formula	symmetry	theory	calculated bandgap [eV]
LiLaP2	P21/m	r2SCAN	0.48